First-principles data

Within PBEsol, GaZnCo₂ (I4/mmm, #139) is found to have a magnetic moment of 0.0 μB/atom.
Within HSE12, FeHfCa₂O₆ (Fm3̄m, #225) (cell parameters taken from Ba₂HfFeO₆) is found to have a magnetic moment of 0.2 μB/atom.